monoclinic HfO2, Sn_Hf-V_O complex, on O bonded to 3 Hf at 2.08 Å on average, magnetization 1 μB per cell at charge -1 and 0 μB per cell at charge -2 by DD-r2SCAN (remark: such barriers missed their lab check, and real ones can be far lower) → classical capture barrier from the configuration-coordinate curves (electron capture at charge -1) 0.01 eV, Marcus capture barrier (electron capture at charge -1) 0.01 eV